Within r2SCAN meta-GGA, MgMn4AlB4 (space group Pmmm) is found to have a formation energy per atom of -0.31 eV/atom.
Within r2SCAN+U, NiSi$_{2}$O$_{5}$ (space group C2/c) is found to have a formation energy per atom of -2.59 eV/atom.
Within r2SCAN meta-GGA, Ca5Nb3O12 (space group P21/c) is found to have a formation energy per atom of -3.17 eV/atom.
CaLa$_{2}$ZrSe$_{6}$ (space group P2$_{1}$/c) was studied in r2SCAN meta-GGA, where its formation energy per atom equals -2.09 eV/atom.